Calculated properties

Crystal  Case  Method  Result
gaseous IrO3  -  PBE0-D3(BJ)  closest iridium-oxygen contact between central atom and ligand 1.675 Å; largest central-atom-to-ligand Ir-O bond distance 1.708 Å; central-atom Ir partial charge, IAO scheme 1.61 e; q_Bader of the central Ir 1.89 e
gaseous Ir(thd)(CO)  name: carbonyl(2,2,6,6-tetramethyl-3,5-heptanedionato)iridium  ωB97X-D3(BJ)  smallest iridium–oxygen internuclear separation (central atom to ligand) 1.947 Å; longest Ir–O distance from the central atom to a ligand 2.009 Å; distance from central Ir to ligand C 1.833 Å; smallest C–Ir–O bond angle 91 °; largest angle subtended at Ir by C and O 176 °; oxygen–iridium–oxygen angle 94 °